DFT results

Calculations on the (010) surface plane of Cd₃ZnTe₄ [Cm] (9.0 Å thin film) with SevenNet-l3i5+D3(BJ) (machine-learned potential) yield a surface energy γ of 0.31 J/m2.
With PBEsol, we obtain for the (001) surface plane of rocksalt lead telluride [Fm3̄m] (9.7 Å thin film) a surface energy γ of 0.27 J/m2.
With CHGNet 0.3.0 (machine-learned potential), we obtain for the (110) surface plane of Fe₃CoB₂ [Fmm2] (7.2 Å thin film) a surface energy γ of 1.47 J/m2.
Calculations on the (010) surface of FeNiB2 [Pmn21] (10.4 Å film) with PBE (remark: doubtful) yield a surface energy γ of 2.39 J/m2.
Calculations on the (010) surface plane of MnP-type platinum silicide (3.6 Å thin film) with PET-OMat-S (machine-learned potential) yield a surface energy γ of 1.07 J/m2.
With r2SCAN, we obtain for the (112̄0) surface plane of delafossite copper indium oxide (10.1 Å thin film) a surface energy γ of 1.07 J/m2.
Calculations on the (001) surface plane of monoclinic hafnium oxide [P2₁/c] (7.8 Å thin film) with PBEsol yield a surface energy γ of 1.65 J/m2.
Calculations on the (100) surface of SrPd2As2 [I4/mmm] (6.5 Å film) with r2SCAN (remark: doubtful: it includes the strain energy of another functional's geometry) yield a surface energy γ of 0.87 J/m2.